wurtzite Ga0.67Sc0.33N(0001) film sandwiched between C-terminated TaC(111) electrodes under short-circuit conditions, 8 cation planes thick, ordered alloy with zigzag chains of the rarer cation, rock-salt TaC strained to fit the film, abrupt single-domain model, at the interface that the polarization points toward | r2SCAN+rVV10 (remark: not checked against measurements) | areal density of Sc(film)–Ta(electrode) contacts: 10.6 per nm² | closest Sc(film)···Ta(electrode) contact: 3.63 Å | mean interfacial bond length between film Sc and electrode Ta: 3.64 Å